First-principles data

optB88-vdW predicts that Ag3Pt (Pm-3m) has a volume per atom of 17.4 Å³/atom.
LDA gives barium (Im-3m) (uniaxial strain ∥ [111]: +2.4%) a ρλ figure of merit for basal-plane transport of 21.77 10⁻¹⁶ Ω m², a ρ0 × λ (∥ c) of 21.56 10⁻¹⁶ Ω m², a strain-induced change in total energy of 3.368 meV/atom and a stress along the uniaxial loading direction (positive for tension) of 0.862 GPa.